compound, case, functional, remark, result
hydroxylated monoclinic HfO₂ (-111) facet with 2.3 terminal OH and 2.3 μ-OH groups per nm², "N atom (in C10H31N5Ta; bonded to H, 2 C and Ta; donating an H bond to O) of reacted Ta(NMe2)5 (turned into C10H31N5Ta (with H from the slab, on Hf and O)), at a coverage of 0.76/nm²", PBEsol ΔSCF on r²SCAN+rVV10 geometries, "its lab check passed, but had no case like this; other products may be lower", "N 1s core ionization energy (relative to the vacuum level of the surface with no adsorbate, calibrated using one experimental peak) 404.61 eV"
clean TiN(100) slab, "N atom (bonded to H, C and N) of intact adsorbed benzotriazole, at a coverage of 0.86/nm²", RPBE ΔSCF on r²SCAN+rVV10 geometries, "its lab check passed, but had no case like this", "N 1s binding energy (referenced to the Fermi level, calibrated to one measured line) 401.13 eV; ΔBE(N 1s) vs. the substrate peak 3.92 eV"
TaN(001)/a-HfO₂/TaN(001) (+4.8 O/nm²), N atom (bonded to 6 Ta at 2.17 to 2.30 Å; 3.1 Å from the defect's centre; 2.2 Å into the electrode from the electrode's outer plane) at an N vacancy (4.4 Å into the electrode from the electrode's outer plane) in a stack, LAK ΔSCF on r²SCAN geometries, "atoms' shifts narrowly missed their lab check; one small model of the interface; the stack has a lower, rebuilt form", "N 1s binding energy relative to the Fermi level, calibrated to one measured line 398.03 eV; N 1s XPS chemical shift from the mean line of the electrode interior in the defect-free stack 0.06 eV"
TiN(111)/orthorhombic Hf₀.₅Zr₀.₅O₂/TiN(111) stack with 5.6 additional O atoms per nm², N atom (bonded to 4 Ti at 1.85 to 2.43 Å; 2.2 Å from the defect's centre; 0.4 Å into the electrode from the electrode's outer plane that the polarization points towards) at interstitial O (2.6 Å into the electrode from the electrode's outer plane that the polarization points towards) in a stack, LAK ΔSCF on r²SCAN geometries, atoms' shifts narrowly missed their lab check; one small model of the interface; the oxide has a head-to-head domain wall, "N 1s binding energy relative to the Fermi level, calibrated to one measured line 396.08 eV; N 1s XPS chemical shift from the mean line of the electrode interior in the defect-free stack -0.82 eV"
pristine CoSi₂(111) terminated by a complete Si–Co–Si triple layer, "N atom (bonded to 2 C and Ti, and to Si of the surface; one of 3 alike) of intact adsorbed Ti(NMe2)4, at a coverage of 0.91/nm²", PBEsol ΔSCF on r²SCAN+rVV10 geometries, "its lab check passed, but had no case like this", "N 1s binding energy (referenced to the Fermi level, calibrated to one measured line) 399.07 eV"
"gaseous tris(N,N'-diisopropylformamidinato)indium (In(iPr-fmd)3)", "N atom (bonded to 2 C and In; one of 6 alike), isolated molecule", PBEsol ΔSCF on r²SCAN+rVV10 geometries, "its lab check passed, but lacked some of these elements", binding energy E_b of the nitrogen 1s level with respect to the vacuum level on a scale anchored to one measured peak 402.86 eV; ΔE_B(N 1s) relative to N bound to 3 H in NH₃(g) -2.66 eV
"β-Si₃N₄(0001) (6.0 NH₂/nm², 6.0 NH/nm²)", "N atom (in AlCl2H5HfN3; bonded to H, Al and Hf; donating an H bond to N) of the adsorbed product of the step Hf-N-H* + AlCl3 → Hf-N-AlCl2* + HCl (earlier: HfCl4 binds at N-H and loses Cl as HCl, then NH3 replaces the grafted group's Cl with NH2, releasing HCl (three times)), at a coverage of 0.67/nm²", r²SCAN ΔSCF on r²SCAN+rVV10 geometries, "its lab check passed, but had no case like this; the product may have lower forms", "N 1s core ionization energy (relative to the vacuum level of the surface with no adsorbate, calibrated using one experimental peak) 399.65 eV; ΔBE(N 1s) vs. the substrate peak -0.77 eV; N 1s initial-state shift vs. the substrate line -0.81 eV; ΔBE_final(N 1s) vs. substrate peak 0.04 eV"
uncovered (100) face of copper, "N atom (in C2H6N; bonded to 2 C, and to 2 Cu of the surface) of the adsorbed product of the step SiMe3(NMe2) → SiMe3* + NMe2*, at a coverage of 0.99/nm²", RPBE ΔSCF on r²SCAN+rVV10 geometries, "its lab check passed, but had no case like this; the product may have lower forms", "N 1s binding energy (referenced to the Fermi level, calibrated to one measured line) 397.80 eV"
bare rutile TiO2(110), "N atom (in C2H6N; bonded to 2 C, and to Ti of the surface) of the adsorbed product of the step Hf(NMe2)4 → Hf(NMe2)3* + NMe2*, coverage 0.87 per nm²", PBEsol ΔSCF on r²SCAN+rVV10 geometries, "its lab check passed, but had no case like this; the product may have lower forms", "N 1s core ionization energy (relative to the vacuum level of the surface with no adsorbate, calibrated using one experimental peak) 403.68 eV"
"Si(100)-(2×1), with one Cl on each dimer atom", "N atom (in C2H6N; bonded to 2 C, and to Si of the surface; N-C 1.46 Å, N-surface Si 1.71 Å) of reacted Sn(NMe2)4 (split into C4H12Cl2N2Sn (with Cl2 from the slab, with no bond to the surface) and 2 × C2H6N (on Si)), coverage 0.85 per nm²", r²SCAN ΔSCF on r²SCAN+rVV10 geometries, "its lab check passed, but had no case like this; other products may be lower", "N 1s core ionization energy (relative to the vacuum level of the surface with no adsorbate, calibrated using one experimental peak) 403.34 eV"
α-cristobalite SiO2(101) with 4.9 single silanols per nm², "N atom (in Cl2H2NSi; bonded to 2 H and Si; accepting an H bond from O, donating an H bond to O) of the adsorbed product of the step O-SiCl3* + NH3 → O-SiCl2(NH2)* + HCl (earlier: SiCl4 binds at O-H and loses Cl as HCl), coverage 0.61 per nm²", HSE06 ΔSCF on r²SCAN+rVV10 geometries, "its lab check passed, but had no case like this; the product may have lower forms", "N 1s core ionization energy (relative to the vacuum level of the surface with no adsorbate, calibrated using one experimental peak) 405.07 eV"
uncovered (111) face of iridium, "N atom (bonded to N) of intact adsorbed N2, at a coverage of 0.98/nm²", RPBE ΔSCF on r²SCAN+rVV10 geometries, -, "N 1s binding energy (referenced to the Fermi level, calibrated to one measured line) 398.80 eV"